DFT results

When Au2Cu2SnSb [I4mm] is calculated with DFT-PBE, the density of states within about 0.2 eV of the Fermi level is 0.311 states/eV per atom.

We ran DFT-PBE on Ti3Cr3Al2C4 [P3m1] (on the lattice of Ti3Nb3Al2C4) and found that its net magnetic moment is 0.37 μB/atom.

When Li2TaNbO6 [Pmm2] is calculated with SevenNet-l3i5 (machine-learned potential), the lowest optical phonon at the zone centre (negative if imaginary) is 78.37 cm⁻¹.

When MnCdPI [P3m1] is calculated with PET-OMat-S (machine-learned potential) (remark: without LO-TO splitting), the highest zone-center phonon frequency is 224 cm-1.